Computed values

With r²SCAN, we obtain for Ag substituting for Pd in VPd3 in P63/mmc (1 in 18) an a-axis lattice constant of 5.499 Å, a unit cell dimension c of 4.470 Å, a ⟨dNN⟩ (dopant site, 12-fold coordination) of 2.770 Å and a volume change per atom of 1.075 %.

Calculations on Pd2AgS3 in P-3m1, no. 164 with r²SCAN yield an a-axis lattice constant of 7.028 Å and a unit cell dimension c of 5.168 Å.

With r²SCAN, we obtain for HfZrCoNi in Amm2, no. 38 an a-axis lattice constant of 4.059 Å, a cell length b of 3.216 Å, a unit cell dimension c of 9.805 Å, a ρ of 10.05 g/cm³, a nearest-neighbor distance averaged over all atoms of 2.635 Å and a smallest interatomic separation of 2.626 Å.

Calculations on Nb2MoSi2 in P4/mbm, no. 127 with r²SCAN yield an a-axis lattice constant of 6.587 Å and a unit cell dimension c of 3.531 Å.

Calculations on K6O2ClBr in Cmmm with r²SCAN yield an a-axis lattice constant of 10.22 Å, a cell length b of 10.24 Å and a unit cell dimension c of 5.242 Å.

Calculations on an Au dopant on a Cu site (AuCu) (site 2 of 3) in MoCu5 in P4/mmm, no. 123 (site fraction 1/45) with r²SCAN yield an a-axis lattice constant of 2.564 Å, a unit cell dimension c of 11.21 Å, a ⟨dNN⟩ (dopant site, 12-fold coordination) of 2.607 Å and a volume change per atom of 1.016 %.

With r²SCAN, we obtain for Pt8Ni in I4/mmm, no. 139 an a-axis lattice constant of 8.287 Å, a unit cell dimension c of 3.898 Å, a ρ of 20.09 g/cm³, a nearest-neighbor distance averaged over all atoms of 2.713 Å and a smallest interatomic separation of 2.698 Å.

Calculations on a Mn dopant on a Co site (MnCo) (site 2 of 2) in FeCo2NiSe6 in R3, no. 146 (site fraction 1/6) with r²SCAN yield an a-axis lattice constant of 6.167 Å, a unit cell dimension c of 15.87 Å, a ⟨dNN⟩ (dopant site, 6-fold coordination) of 2.535 Å and a volume change per atom of 4.571 %.

Calculations on Hf3RhCu2Al3 in P31m with r²SCAN yield an a-axis lattice constant of 6.476 Å and a unit cell dimension c of 4.053 Å.

Calculations on C substituting for B (6-fold site) in FeB4 in Pnnm (1 in 32) with r²SCAN yield an a-axis lattice constant of 4.589 Å, a cell length b of 5.209 Å, a unit cell dimension c of 2.974 Å, a mean nearest-neighbor distance dNN of the dopant site of 1.661 Å and a volume change per atom of 0.085 %.

Calculations on a Mn dopant on an Ir site (MnIr) (next to 1 Co and 6 La) in La6Ir2CoAu in R3, no. 146 (site fraction 1/6) with r²SCAN yield an a-axis lattice constant of 7.236 Å, a unit cell dimension c of 20.13 Å, a ⟨dNN⟩ (dopant site, 7-fold coordination) of 3.094 Å and a volume change per atom of 0.217 %.

Calculations on a Pd dopant on a Cu site (PdCu) in stannite-type CZTSe (site fraction 1/8) with r²SCAN yield an a-axis lattice constant of 5.683 Å, a unit cell dimension c of 11.54 Å, a ⟨dNN⟩ (dopant site, 4-fold coordination) of 2.490 Å and a volume change per atom of 0.758 %.